HISS predicts that the (010) facet of calcium gallium germanide (Ca₃Ga₂Ge₄) (space group C2/m, monoclinic) (8.2 Å film) has a computed band gap of 0.0 eV.
HISS gives the (100) facet of beryllium cadmium selenide (BeCdSe₂) (space group Pmn2₁, orthorhombic) (9.7 Å film) a computed band gap of 3.4 eV.
r²SCAN+D3(BJ)+SOC gives a Cu3Au-type MgPt₃(311) slab (10.6 Å film) a computed band gap of 0.0 eV.
rev-vdW-DF2 predicts that the (11-20) surface of LaPt4CuGa2 (space group R-3m) (4.2 Å film) has a computed band gap of 0.0 eV.
HISS+SOC gives the (001) facet of bismuth gallium oxide (Bi₃GaO₆) (space group P2₁/c, monoclinic) (8.1 Å film) a computed band gap of 3.6 eV.
PBEsol+DMFT gives a slab model of the (100) surface of iron iridium boride (FeIrB) (about 8 Å thick (on the ordered crystal's own axes), with Mn for the outermost Fe) a computed band gap of 0.0 eV.
HSE03 gives the (110) facet of Zr₂NbBi intermetallic (space group P4/mmm, tetragonal) (15.5 Å film) a computed band gap of 0.0 eV.
HSE12s+SOC gives a (001) film of LaAlGe2 (about 7 Å thick (on the ordered crystal's own axes)) a computed band gap of 0.0 eV.